First-principles data

CoS [P4/nmm] | PBEsol+SOC | N(E) within ~0.4 eV of E_F: 0.842 states/eV per atom | highest spin magnetic moment among all atomic sites: 0.416 Bohr magnetons | maximum on-site orbital magnetic moment (absolute value): 0.008 Bohr magnetons
Fe6AlGaGe4 [Immm, no. 71] | PBEsol | N(E) within ~0.4 eV of E_F: 0.627 states/eV per atom | spin polarisation in the vicinity of the Fermi level: -54.94 % | Voigt–Reuss–Hill shear modulus: 90.48 GPa | E_VRH: 229.0 GPa | highest Γ-point phonon frequency of the simulation cell: 381.6 cm-1 | highest spin magnetic moment among all atomic sites: 1.565 Bohr magnetons